Simulation summary

We ran GGA-PBEsol on Ag_Cd in MgCdZn2O4 (Amm2) (site fraction 1/4) and found that its total spin magnetic moment of the cell is 1 Bohr magnetons and its maximum atom-resolved spin moment is 0.288 Bohr magnetons.
We ran GGA-PBEsol on a (110)-oriented film of BAs (approximately 14 Å thick, with N on the outermost As sites) and found that its workfunction is 4.74 eV.